{"compound": "Na₆Ti₂O₇", "space_group": "P2/c", "system": "element: Na, temperature: 600, vacancies: 2", "method": "PET-MAD, by classical dynamics", "base-10 logarithm of the sodium tracer diffusivity D* (or its upper bound) at 600 K and 2% vacancies on the Na sublattice, by MD using a universal MLIP [cm²/s]": -7.08, "log10 partial ionic conductivity of sodium at 600 K with 2% of Na sites unoccupied (MD with a universal ML force field, value or upper bound) [S/cm]": -2.05, "Na diffusion activation energy Ea (2% of Na sites vacant, MD with a universal MLIP) [eV]": 0.31}